crystal	symmetry	system	functional	calculated band gap [eV]
HfTiCu	P4/nmm	(100) surface, 7.6 Å film	optB88-vdW	0.00
(11-20)-oriented Ti4C2GeSn surface	P-6m2	6.2 Å thick layer	HSE06	0.00
TaNb2Se3	R32	-	PBEsol	0.00
Ag4CdHgSi2Se2Te6	Cm	-	revM11	4.91